MgCuP(331) in #216
functional: r2SCAN meta-GGA
γ$_{surf}$: 0.70 J/m2

Ni$_2$FeSbO$_6$(10$\bar{1}$4) in #146
functional: r2SCAN+U
remark: may be polar
γ$_{surf}$: 1.56 J/m2

Fe$_6$Ga(21$\bar{3}$7) in #166
functional: r2SCAN meta-GGA
γ$_{surf}$: 2.40 J/m2

Cd$_2$ZnSe$_3$(110) in #36
functional: r2SCAN+rVV10
γ$_{surf}$: 0.45 J/m2

P in C2/m, (010) surface
functional: r2SCAN+D4
γ$_{surf}$: 0.12 J/m2

YNi$_6$Zn$_6$(001) in #71, no spin
functional: r2SCAN meta-GGA
γ$_{surf}$: 1.63 J/m2

LaTi$_2$Ir$_2$(103) in #139
functional: r2SCAN meta-GGA
γ$_{surf}$: 1.66 J/m2

LiMnO$_4$·3H$_2$O(10$\bar{1}$0) in #186, no spin
functional: r2SCAN meta-GGA
γ$_{surf}$: 0.16 J/m2

Sn4S5 in I4/m, (130) surface
functional: r2SCAN meta-GGA
γ$_{surf}$: 0.03 J/m2

La$_3$SnSi(100) in #65
functional: r2SCAN meta-GGA
γ$_{surf}$: 0.90 J/m2

Gd$_2$Mo$_2$O$_7$(111) in #227
functional: r2SCAN meta-GGA
γ$_{surf}$: 1.12 J/m2

Rb2Li2SiO4 in P-1, (011) surface
functional: r2SCAN meta-GGA
γ$_{surf}$: 0.45 J/m2

TaFePd$_6$(112) in #123
functional: r2SCAN meta-GGA
γ$_{surf}$: 1.77 J/m2

HgAl2Sb2O7 in R32, (0001) surface
functional: r2SCAN meta-GGA
γ$_{surf}$: 0.54 J/m2

NaCuS$_2$(11$\bar{1}$) in #14
functional: r2SCAN+rVV10
γ$_{surf}$: 0.47 J/m2

RuGe$_2$(111) in #12
functional: r2SCAN meta-GGA
γ$_{surf}$: 1.35 J/m2

Cu$_2$CdGeTe$_2$Se$_2$(113) in #42
functional: r2SCAN meta-GGA
γ$_{surf}$: 0.38 J/m2

FeCo$_4$Al(20$\bar{1}$) in #12
functional: r2SCAN meta-GGA
γ$_{surf}$: 2.38 J/m2

Gd$_2$IrHg(100) in #225
functional: r2SCAN+rVV10
γ$_{surf}$: 1.32 J/m2

SrLaAu3 in Cmcm, (010) surface
functional: DFT (PBEsol)
γ$_{surf}$: 0.76 J/m2

ScAl$_2$F$_9$(0001) in #164
functional: r2SCAN meta-GGA
γ$_{surf}$: 0.93 J/m2

Ca$_3$Al$_3$SbSi$_2$O$_{14}$(11$\bar{2}$1) in #150
functional: r2SCAN meta-GGA
remark: may be polar
γ$_{surf}$: 1.37 J/m2

BaSi(PO$_4$)$_2$(11$\bar{2}$) in #12
functional: r2SCAN meta-GGA
γ$_{surf}$: 0.68 J/m2

Mg$_2$Si$_5$N$_8$(310) in #9
functional: r2SCAN+rVV10
γ$_{surf}$: 2.49 J/m2

Y10NiAl3 in P63/mmc, (21-31) surface
functional: r2SCAN meta-GGA
remark: perhaps lowered by a distortion
γ$_{surf}$: 1.17 J/m2

Zn$_3$Al$_2$Te$_6$(11$\bar{2}$0) in #146
functional: r2SCAN meta-GGA
γ$_{surf}$: 0.37 J/m2

GeI$_2$Br$_2$(11$\bar{2}$) in #15
functional: r2SCAN+rVV10
γ$_{surf}$: 0.11 J/m2

CaNi$_4$In$_6$(111) in #121, no spin
functional: r2SCAN meta-GGA
γ$_{surf}$: 1.20 J/m2

RbHCl2 in I4/mcm, (112) surface
functional: r2SCAN meta-GGA
γ$_{surf}$: 0.13 J/m2

Li$_2$MnV$_3$O$_8$(01$\bar{1}$2) in #146
functional: r2SCAN meta-GGA
γ$_{surf}$: 0.77 J/m2

AgFe(SeO$_4$)$_2$(001) in #12
functional: r2SCAN+U
γ$_{surf}$: 0.32 J/m2

Mn$_2$CoSi(001) in #119
functional: r2SCAN meta-GGA
γ$_{surf}$: 1.96 J/m2